* RbZn4As3 (#123), neutral fluorine interstitial defect (F_i), 32-atom cell, from the pure elements: r2SCAN meta-GGA defect formation enthalpy ΔHf -2.59 eV
* Sc4CuC2Sb (#187), neutral carbon vacancy (VC), 32-atom cell, from the pure elements: r2SCAN meta-GGA defect formation enthalpy ΔHf 1.99 eV